Simulation summary

We ran DFT-r2SCAN on Ga5P2As3 (Imm2) and found that its formation enthalpy is -0.48 eV/atom.
When SnGeSiN4 (P21/m) (-3% biaxial strain in the (001) plane, other dimensions held) is calculated with HSE06@PBE, the calculated energy band gap is 3.71 eV.
We ran DFT-PBE on CoRuGeSi (Pm) and found that its calculated energy band gap is 0.00 eV.
When MgAg2GeTe4 (I-4) (-2.4% biaxial strain in the (001) plane) is calculated with DFT-PBEsol, the elastic strain energy is 4.920 meV per atom and the average in-plane stress (σ_xx + σ_yy)/2 (tensile > 0) is -1.066 GPa.
When Sn2AuNi5 (Amm2, no. 38) (-3% [010] uniaxial strain) is calculated with PBEsol+SOC, the density of states N(E) averaged over approximately E_F ± 0.2 eV is 0.555 states/eV per atom.
We ran MACE-MPA-0 (machine-learned potential) on a sheet of GeBi2Te4 (-0.8% biaxial strain in its plane) and found that its frequency of the lowest Γ-point optical mode (negative values denote imaginary frequencies) is 25.51 cm-1.
We ran SevenNet-0 (machine-learned potential) on V2TiMoO8 (Cmmm) (remark: without LO-TO splitting) and found that its top zone-centre optical mode is 666 cm-1.
When NbTaSc2N4 (P3m1, no. 156) (pressure: 5 GPa) is calculated with DFT (LDA), the density of states N(E) averaged over approximately E_F ± 0.4 eV is 0.122 states/eV per atom.